Simulation summary

crystal & symmetry & system & functional & V/N [Å³ per atom] \\
\hline
S1 Se5 Sn4 Te2 & P3m1, #156 & (0001) biaxial strain, ε = +1% & PBE+D3 & 28.0 \\
Bi1 Sn1 & Fm3̄m, #225 & - & RPBE & 33.2 \\